DFT-PBEsol run on MoNiCu (P-6m2), neutral Mo-on-Ni antisite, 36-atom cell finished: density of electronic states g(E) within roughly 0.4 eV on either side of the Fermi level = 0.551 states/eV per atom
r²SCAN+D3(BJ) run on Hf1 Mo2 N3 (P6322) finished: density of electronic states g(E) within roughly 0.4 eV on either side of the Fermi level = 0.394 states/eV per atom
r²SCAN+SOC run on In4 Sc1 Y3 (P4/mmm) finished: density of electronic states g(E) within roughly 0.4 eV on either side of the Fermi level = 0.601 states/eV per atom
SG4 run on AuCu2Sn3 (R-3c), neutral Cu vacancy, 24-atom cell finished: density of electronic states g(E) within roughly 0.4 eV on either side of the Fermi level = 0.360 states/eV per atom
DFT (LDA) run on orthorhombic CaVO3 (Pnma) finished: density of electronic states g(E) within roughly 0.4 eV on either side of the Fermi level = 0.388 states/eV per atom
DFT-HSE06 run on Ti10B5CSi4 (Pm) finished: density of electronic states g(E) within roughly 0.4 eV on either side of the Fermi level = 0.333 states/eV per atom
AM05 run on Co1 Ir1 Si2 Sr2 (P-4m2) finished: density of electronic states g(E) within roughly 0.4 eV on either side of the Fermi level = 0.551 states/eV per atom
r²SCAN+SOC run on AuCu5 (Cmmm) finished: density of electronic states g(E) within roughly 0.4 eV on either side of the Fermi level = 0.280 states/eV per atom
DFT-HSE06 run on In1 Mg3 Zn1 (C2/m), neutral point defect V_Mg (next to 1 In, 7 Mg and 5 Zn), simulation box of 30 atoms finished: density of electronic states g(E) within roughly 0.4 eV on either side of the Fermi level = 0.327 states/eV per atom
DFT-r2SCAN run on As1 Mn1 Nb1 (P-62m) (remark: not the ground state) finished: density of electronic states g(E) within roughly 0.4 eV on either side of the Fermi level = 0.732 states/eV per atom, degree of spin polarisation around EF = -10.90 %, maximum site-projected spin moment = 3.479 Bohr magnetons
HISS run on Y8Sb3Te4S (R-3m), Mn substituting for Sb, 1 in 6 finished: density of electronic states g(E) within roughly 0.4 eV on either side of the Fermi level = 0.320 states/eV per atom
DFT-r2SCAN run on Au3 Ba2 Sn1 Zn4 (C222), point defect Cu_Zn (site 2 of 3), 1 out of 12 finished: density of electronic states g(E) within roughly 0.4 eV on either side of the Fermi level = 0.457 states/eV per atom
BEEF-vdW run on Pd2In3 (P-3m1), Re substituting for Pd, 1 in 12 (remark: doubtful) finished: density of electronic states g(E) within roughly 0.4 eV on either side of the Fermi level = 0.361 states/eV per atom
r²SCAN-L run on Pd5 Zn4 Zr1 (P4/mmm), point defect Hg_Zn (site 2 of 2), 1 out of 16 finished: density of electronic states g(E) within roughly 0.4 eV on either side of the Fermi level = 0.443 states/eV per atom
SCAN+rVV10 run on Ge1 Hf4 Ni1 (I422), neutral point defect Hf_Ni, simulation box of 24 atoms finished: density of electronic states g(E) within roughly 0.4 eV on either side of the Fermi level = 0.979 states/eV per atom
HISS run on Al1 Ni1 Th1 (P31m), point defect Pb_Al, 1 out of 9 finished: density of electronic states g(E) within roughly 0.4 eV on either side of the Fermi level = 0.368 states/eV per atom
DFT-PBEsol run on Cr1 N1 Ti1 (P4/nmm), neutral point defect V_Cr, simulation box of 24 atoms finished: density of electronic states g(E) within roughly 0.4 eV on either side of the Fermi level = 0.530 states/eV per atom, degree of spin polarisation around EF = 0.44 %, total spin magnetic moment of the cell = 0.333 Bohr magnetons, maximum site-projected spin moment = 0.126 Bohr magnetons
r²SCAN+D3(BJ) run on Rh2 Sn2 Sr1 (P4/nmm), neutral point defect Rh_Sn (4-fold site), simulation box of 30 atoms finished: density of electronic states g(E) within roughly 0.4 eV on either side of the Fermi level = 0.548 states/eV per atom
DFT-PBEsol run on Al1 Cu2 Ni1 (I4/mmm), point defect Ge_Al, Ge doping level: 20% finished: density of electronic states g(E) within roughly 0.4 eV on either side of the Fermi level = 0.424 states/eV per atom
DFT-r2SCAN run on Zn4CuAg3 (R-3m) finished: density of electronic states g(E) within roughly 0.4 eV on either side of the Fermi level = 0.254 states/eV per atom, excess enthalpy over a mechanical mixture of Fd-3m ZnAg and Fd-3m ZnCu = 25.89 meV atom⁻¹
SOGGA run on C15 TiCo2, point defect Ir_Co, 1 out of 16 finished: density of electronic states g(E) within roughly 0.4 eV on either side of the Fermi level = 1.385 states/eV per atom
DFT-PBEsol run on Sc3Ru2Al (P4/mmm) finished: density of electronic states g(E) within roughly 0.4 eV on either side of the Fermi level = 0.511 states/eV per atom
vdW-DF2 run on V3P (I-4), neutral H interstitial, 32-atom cell finished: density of electronic states g(E) within roughly 0.4 eV on either side of the Fermi level = 0.869 states/eV per atom
DFT-r2SCAN run on Mg3Zr4 (P63/m) finished: density of electronic states g(E) within roughly 0.4 eV on either side of the Fermi level = 0.813 states/eV per atom
DFT-HSE06 run on C54-titanium disilicide finished: density of electronic states g(E) within roughly 0.4 eV on either side of the Fermi level = 0.284 states/eV per atom
DFT-HSE06 run on Ir1 Rh3 (Pm-3m) finished: density of electronic states g(E) within roughly 0.4 eV on either side of the Fermi level = 0.882 states/eV per atom
DFT-r2SCAN run on Co1 Ge1 W1 (P31m) finished: density of electronic states g(E) within roughly 0.4 eV on either side of the Fermi level = 0.638 states/eV per atom, degree of spin polarisation around EF = -24.39 %, maximum site-projected spin moment = 1.158 Bohr magnetons
r²SCAN+SOC run on ordered Hf0.6Zr0.4N (Cm) finished: density of electronic states g(E) within roughly 0.4 eV on either side of the Fermi level = 0.315 states/eV per atom
DFT-r2SCAN run on Au4 Y1 Zn3 (R-3m), point defect Sc_Y, 1 out of 4 finished: density of electronic states g(E) within roughly 0.4 eV on either side of the Fermi level = 0.353 states/eV per atom
HISS run on La2RhAu3Zn4 (P-4m2), neutral Zn-on-Au antisite (4-fold site), 30-atom cell finished: density of electronic states g(E) within roughly 0.4 eV on either side of the Fermi level = 0.456 states/eV per atom
DFT-PBEsol run on ScZrS (P4/nmm), Mo substituting for Sc, 1 in 8 (remark: doubtful: the cell isn't fully relaxed) finished: density of electronic states g(E) within roughly 0.4 eV on either side of the Fermi level = 0.812 states/eV per atom
DFT-HSE06 run on Ti6Pt7Al16 (Fm-3m), Pd substituting for Pt (site 1 of 2), 1 in 7 finished: density of electronic states g(E) within roughly 0.4 eV on either side of the Fermi level = 0.231 states/eV per atom